Formula, Theory, Remark, Reaction energy with each species adsorbed separately [eV]
CH₂OH(ads) → HCHO(ads) + H(ads) on Si-terminated IrSi(011) (axes b < a < c), optB88-vdW//rev-vdW-DF2, not checked against measurements, -0.64